O interstitial in a TiN(001)/monoclinic ZrO₂(010)/TiN(001) stack, d = 2.0 Å from the electrode's outermost plane, interface 1, 9.2×10¹³ cm^-2
functional: LAK
remark: one site in one model; the defect moves or rebonds away from this site
defect-to-electrode electron transfer (Bader charge analysis): -0.76
qB(O), the net Bader charge: -1.38 e